Simulation summary

With HISS, we obtain for a vacant O site near the boundary between a nitrided SiO2 film and the polar faces of the 4H polytype of SiC (2.0 Å into the amorphous SiO2 from interface 1, the Si face, (0001), of 4H-SiC against nitrided SiO2, at a site bonded to 2 Si) (remark: one site in one model; shallow levels aren't counted; probably a metastable form) an equilibrium defect charge at EF − EV = 0, referenced to the 4H-SiC valence band of 2 e.